Q: What does SCAN give for Se substituting for Cl (Se(Cl)) in cubic Ca3AsCl3 (Pm-3m, No. 221) (1 in 12) (remark: doubtful: it includes the strain energy of another functional's geometry)?
A: The substitution energy is 2.6 eV.

Q: What does DFT-PBEsol give for Al substituting for Sn in SnGe7 (P3m1) (1 in 4)?
A: The substitution energy is -0.1 eV.

Task: estimate the PET-MAD-S 1.6 (machine-learned potential) result for Sn substituting for In in YSc2InN4 (I-4m2) (1 in 4).
Answer: substitution energy 0.4 eV

Task: estimate the PBE+D3(BJ) result for Sb substituting for Hg (Sb(Hg)) (site 2 of 3) in hexagonal HgS (P63mc, No. 186) (1 in 18) (remark: doubtful: it includes the strain energy of another functional's geometry).
Answer: substitution energy 1.0 eV

Q: What does DFT-PBE give for Ge substituting for P in rock-salt SnP (Fm-3m) (1 in 16) (remark: doubtful: it includes the strain energy of another functional's geometry)?
A: The substitution energy is 0.5 eV.

Q: What does DFT-PBEsol give for Zr substituting for Nb in NbWMo (P3m1) (1 in 9)?
A: The substitution energy is 0.4 eV.

Task: estimate the PET-OMAD-S+D3(BJ) (machine-learned potential) result for Sn substituting for Bi (site 1 of 2) in Bi2Sb2SeTe5 (Cm) (1 in 6).
Answer: substitution energy -0.1 eV

Task: estimate the PET-OMat-S (machine-learned potential) result for Ag substituting for Cd (Ag(Cd)) (site 1 of 3) in trigonal ordered Cd0.75Zn0.25Se (P3m1, No. 156) (1 in 12).
Answer: substitution energy 1.3 eV

Task: estimate the MACE-MPA-0 (machine-learned potential) result for Cd substituting for Ga (Cd(Ga)) in monoclinic ordered Ga0.25Al0.75As0.5Sb0.25P0.25 (Pm, No. 6) (1 in 4).
Answer: substitution energy 0.8 eV

Task: estimate the rev-vdW-DF2 result for O substituting for N (O(N)) in rock-salt HfN (Fm-3m, No. 225) (1 in 16) (remark: doubtful: it includes the strain energy of another functional's geometry).
Answer: substitution energy -1.0 eV

Task: estimate the BLYP result for Hf substituting for Y (Hf(Y)) (site 1 of 2) in rhombohedral AlSc2Y2N5 (R3m, No. 160) (1 in 6) (remark: doubtful: it includes the strain energy of another functional's geometry).
Answer: substitution energy -0.6 eV

Q: What does DFT-PBE give for Ag substituting for Si (Ag(Si)) in cubic HfSiO4 (F-43m, No. 216) (1 in 4)?
A: The substitution energy is 12.0 eV.